Simulation summary

Task: estimate the PBEsol ΔSCF on r2SCAN+rVV10 geometries result for a C atom (in C2H5Zn; bonded to 2 H, C and Zn) of the adsorbed product of the step O-H* + ZnEt2 → O-ZnEt* + C2H6 on hydroxylated monoclinic HfO2(-111), with 2.3 terminal OH, 2.3 bridging OH and 2.3 H2O per nm² (coverage 0.76 per nm²) (remark: not checked against measurements; the product may have lower forms).
Answer: C 1s CLS relative to C bonded to 2 H, C and Zn in gas-phase DEZ -0.95 eV

Q: What does PBEsol ΔSCF on r2SCAN+rVV10 geometries give for a C atom (bonded to H and 2 C; one of 5 alike) of intact adsorbed aniline on dehydrated amorphous SiO2 with strained, exposed Si sites and 1.4 free OH/nm² (surface coverage 0.69 nm⁻²) (remark: not checked against measurements; one small patch, and a learned potential made the glass; the surface is metastable, as it has a lower form)?
A: The C 1s binding energy shift referenced to the C bonded to H and 2 C in gas-phase C6H5NH2, average of 5 such atoms is 0.71 eV.